Simulation summary

| Compound | Space group | experiment | Method | Remark | Net moment [μB/atom] |
|---|---|---|---|---|---|
| LiFe6Ge4 | R-3m | - | DFT-PBEsol | doubtful | 0.84 |
| FeB | Cmcm | FeB (Pnma): saturation moment per atom = 0.56 μB (extrapolated to 0 K) | DFT-r2SCAN | - | 0.88 |